First-principles data

MgPb4SSe4 (I4/m), at 1.5 GPa by DFT (PBEsol) -> effective mass of electrons 0.19 m₀
Zr3TiO8 (I-42m), +0.8% biaxial strain in the (001) plane by r2SCAN meta-GGA -> effective mass of electrons 2.67 m₀
WMo2Se4Te2 (P3m1), +3.6% uniaxial strain along [11-20] by rev-vdW-DF2 -> effective mass of electrons 0.70 m₀
rutile SnO2, +3% biaxial strain in the (100) plane by WC (remark: doubtful: the gap is so narrow that the bands may be inverted) -> effective mass of electrons 0.23 m₀ [experiment: unstrained SnO2 (P42/mnm): electron mass = 0.3 m_e (density-of-states)]
NaNbS2 (P-6m2), -1% biaxial strain in the (0001) plane by HSE06 hybrid DFT -> effective mass of electrons 0.49 m₀
LiIBr2 (P63/mmc) by r2SCAN meta-GGA -> effective mass of electrons 0.38 m₀
C14H10N4O4 (P-1), -0.8% uniaxial strain along [100] by rVV10 -> effective mass of electrons 3.65 m₀
C12H12N2O2 (P-1), at 3 GPa by HSE06+D3 -> effective mass of electrons 1.86 m₀
Al6N5As (R3) by HSE06 hybrid DFT -> effective mass of electrons 0.26 m₀
tetragonal CaTiO3 perovskite, +2.4% uniaxial strain along [100], other dimensions held by DFT (PBEsol) (remark: doubtful) -> effective mass of electrons 0.91 m₀
Al4As3Sb (R3m), +1% uniaxial strain along [0001] by DFT (PBEsol) -> effective mass of electrons 0.32 m₀
Ag2B2S3Se (P1), P1 order with 42% unlike pairs by DFT (PBEsol) -> effective mass of electrons 0.38 m₀
RaSnCl6 (R-3) by MS1 -> effective mass of electrons 0.66 m₀
CdHg2ZnTe4 (R3m) by r2SCAN meta-GGA (remark: doubtful: the gap is so narrow that the bands may be inverted) -> effective mass of electrons 0.02 m₀
ZnS (P3m1), -2.4% biaxial strain in the (11-20) plane by DFT (PBEsol) -> effective mass of electrons 0.17 m₀ [experiment: unstrained ZnS (phase not stated): electron mass = 0.28 m_e (at Γ)]
ZnN6 (C2), -3% biaxial strain in the (001) plane by DFT (PBEsol) (remark: doubtful) -> effective mass of electrons 0.98 m₀